DFT results

compound  symmetry  theory  400–700 nm absorption cross section per volume of a sphere in water in the small-particle limit [μm²/μm³]  700–1350 nm absorption cross section per volume of a sphere in water in the small-particle limit [μm²/μm³]
tetragonal Hf<sub>2</sub>NiPdCu<sub>2</sub>In<sub>2</sub>  P-4m2  r2SCAN  15  5.2
Zr6Co2Ag  Immm  r2SCAN  14  4.4
rhombohedral LaIr<sub>2</sub>PdAl<sub>4</sub>  R-3m  r2SCAN  21  5.7
hexagonal Ti<sub>2</sub>IrAl<sub>3</sub>  P6<sub>3</sub>/mmc  r2SCAN  16  4.6
tetragonal MgNiPt<sub>2</sub>  I4/mmm  r2SCAN  14  4.6
monoclinic Zr<sub>2</sub>CuGa<sub>2</sub>  C2/m  r2SCAN  17  5.7
rhombohedral Rh<sub>4</sub>CuGe<sub>2</sub>  R-3m  r2SCAN  18  6.7
monoclinic LaAu<sub>9</sub>Ga<sub>3</sub>  C2/m  r2SCAN  20  3.4
orthorhombic BaRuN<sub>3</sub>  Cmcm  r2SCAN  24  4.7
orthorhombic Pt<sub>3</sub>Pb<sub>2</sub>Se<sub>2</sub>  Cmcm  r2SCAN  13  5.2
rhombohedral Sr<sub>3</sub>Pd<sub>7</sub>Al<sub>2</sub>  R-3m  r2SCAN  23  5.9
tetragonal YRhAu<sub>2</sub>  P4/mmm  r2SCAN  11  2.5
SrGeN  P4/nmm  r2SCAN  41  3.5
Ti2VCo  Fm-3m  r2SCAN  8.3  4.1
Ni2Cu3Al3  P-62m  r2SCAN  15  5.4
tetragonal LaRu<sub>2</sub>Sb<sub>2</sub>  P4/nmm  r2SCAN  19  6.4
hexagonal ThGa<sub>2</sub>  P6/mmm  r2SCAN  13  3.9
orthorhombic Mo<sub>2</sub>CuGa<sub>5</sub>  Cmmm  r2SCAN  5.7  1.9
hexagonal MoCrGaC  P-6m2  r2SCAN  12  4.8
tetragonal PrNi<sub>2</sub>As<sub>2</sub>  P4/nmm  r2SCAN  17  7.0
tetragonal VFeCo<sub>2</sub>  P4/mmm  r2SCAN  8.5  2.7
CePa8  I4/mmm  r2SCAN  8.1  2.4
Ca2Mg6In3  P-62m  r2SCAN  17  4.5
cubic Ta<sub>2</sub>Rh<sub>6</sub>B  Fm-3m  r2SCAN  5.3  3.9